Crystal & Method & Result \\
\hline
cubic zinc selenide (111)A grown on orthorhombic Ag$_{2}$BaSnS$_{4}$ (010) & r²SCAN+rVV10 & interface separation energy 0.819 J m-2; d$_{min}$ (film–substrate) 2.31 Å; interfacial dipole 0.0789 eV \\
P-3m1 Sc2C(0001) on I4/mcm CuAl2(101) & r²SCAN+rVV10 & interface separation energy 2.76 J m-2; d$_{min}$ (film–substrate) 2.69 Å; V$_{CPD}$ -0.526 eV \\